DFT results

crystal & symmetry & functional & K_0 [GPa] \\
\hline
Ge6S5Se & C2/m & DFT (LDA) & 74 \\
Ac2YTl3Te6 & C2/m & PET-MAD-S 1.6 (machine-learned potential) & 27 \\
In2Mg6Pd & P-62m, No. 189 & DFT-PBEsol & 47 \\
Si5Sn & I-4m2, No. 119 & GFN1-xTB (tight binding) & 81 \\
SrAg4P2 & R-3m & PET-OMat-S (machine-learned potential) & 66 \\
CuInY2 & Fm-3m, No. 225 & DFT-PBEsol & 70 \\
NaAg2TlCl6 & R3 & DFT-PBEsol & 34 \\
HfPdRhSn & F-43m, No. 216 & DFT-HSE06 & 179 \\
ordered Ba2MgSb1.5As0.5 & Cm, No. 8 & DFT-PBEsol & 34 \\
Hg2Mg3S6Zn & Cm, No. 8 & MACE-MPA-0 (machine-learned potential) & 56 \\
LaYPtPd & F-43m & PET-OMat-S (machine-learned potential) & 87 \\
AlCuTa & P4/nmm, No. 129 & PET-OMat-S (machine-learned potential) & 133 \\
Na2AlGaS4 & I-42m & DFT-PBEsol & 37 \\
ordered In1.5Ga0.5NAs & Cm, No. 8 & GAM & 66 \\
GeLiRhZr & F-43m, No. 216 & PET-OMAD-S (machine-learned potential) & 140 \\
ordered Cs0.5K1.5Te & P-4m2, No. 115 & DFT-PBEsol & 13 \\
AsAu2S4Sb & P1, No. 1 & DFT-PBEsol & 22 \\
Nb4Mo3Pt & Pmmm & DFT-HSE06 & 239 \\
Ag5Ir & Cmmm, No. 65 & PET-OMat-S (machine-learned potential) & 113 \\
AsAu5Y & P4/mmm, No. 123 & MACE-MPA-0 (machine-learned potential) & 80 \\
GeN3Sr3 & R-3, No. 148 & PET-MAD-S 1.6 (machine-learned potential) & 69 \\
C2SiZr & P6_3mc, No. 186 & PET-OMat-S (machine-learned potential) & 153 \\
Al2B4Cr3Mn & Cm, No. 8 & PET-OMat-S (machine-learned potential) & 218 \\
CuGe2LaRh & I-4m2, No. 119 & PET-OMat-S (machine-learned potential) & 99 \\
Al7Cu2 & P-31m, No. 162 & EAM (force field) & 97 \\
ordered NbW0.5Mo4.5 & Immm, No. 71 & PET-OMAD-S (machine-learned potential) & 245 \\
ZrSn3S6Se2 & R-3m & PET-MAD-S 1.6 (machine-learned potential) & 42 \\
Al4Cu2Rh & Cmmm, No. 65 & DFT (LDA) & 147 \\
AgGdTe2 & P-42_1m, No. 113 & MACE-MPA-0+D3(BJ) (machine-learned potential) & 43 \\
CdPtRhZn & Pmmm, No. 47 & DFT-HSE06 & 164 \\
Sr3Cr2O6 & I4/mmm & rigid-ion Morse (force field) & 110 \\
CaI6RhTl & P312, No. 149 & revPBE0 & 10 \\